amorphous indium gallium zinc oxide with an atomic ratio of In:Ga:Zn = 1:4:1, In atom (neighbours O at 2.05, 2.07, 2.12, 2.33 and 2.44 Å; nearest metal Zn at 3.07 Å), defect-free quenched configuration #7
functional: HSE06 ΔSCF on r²SCAN geometries
remark: not checked against measurements; a learned potential made the glass
E$_{B}$(In 3d) − ⟨E$_{B}$(In 3d, defect-free film)⟩: 0.67 eV

amorphous indium gallium oxide with an atomic In:Ga ratio of 2:1, In atom (with a share of the trapped electrons; neighbours O at 2.06, 2.11 and 2.13 Å; nearest metal Ga at 2.64 Å; 5.34 Å from the defect) at interstitial H (charge -1; as a hydroxyl; nearest metals In at 2.5 Å, In at 2.7 Å, In at 2.7 Å, In at 2.7 Å and In at 2.8 Å)
functional: LAK ΔSCF on r²SCAN geometries
remark: not checked against measurements; a learned potential made the glass; metals trap two of the electrons, and in HSE06 such forms are almost never as stable as charge +1; includes a lasting rearrangement of the glass; without the cell's charged background, about 0.2 eV higher per unit of positive charge
E$_{B}$(In 3d) − ⟨E$_{B}$(In 3d, defect-free film)⟩: -0.02 eV

bilayer of a-HfO$_{2}$ on top of a-In$_{2}$O$_{3}$, In atom (bonded to 5 O at 2.08 to 2.31 Å and 1 S at 2.69 Å; bonded to the added S; 1.1 Å into the amorphous HfO2 from the interface) at an O vacancy with added S (charge +2; 2.6 Å into the amorphous HfO2 from the interface) in a stack
functional: r²SCAN ΔSCF on HSE06 geometries
remark: atoms' shifts narrowly missed their lab check; one small model of the interface; includes a wider rearrangement of the stack; includes this model's interface dipole
In 3d core-electron binding energy shift (ΔCEBE), zeroed at the interior average of the amorphous In$_{2}$O$_{3}$ film without the defect: 0.09 eV

amorphous indium gallium zinc oxide with an atomic ratio of In:Ga:Zn = 3:2:1, In atom (with a share of the trapped electrons; neighbours O at 2.17, 2.19, 2.26, 2.29 and 2.35 Å; nearest metal In at 2.95 Å; 2.68 Å from the defect) at interstitial H (charge -1; as a hydroxyl; nearest metals Ga at 2.4 Å, Ga at 2.5 Å, Zn at 2.5 Å, In at 2.7 Å and In at 2.7 Å)
functional: r²SCAN ΔSCF
remark: not checked against measurements; a learned potential made the glass; it may ionize in a larger cell; metals trap two of the electrons, and in HSE06 such forms are almost never as stable as charge +1; without the cell's charged background, about 0.2 eV higher per unit of positive charge
E$_{B}$(In 3d) − ⟨E$_{B}$(In 3d, defect-free film)⟩: -0.38 eV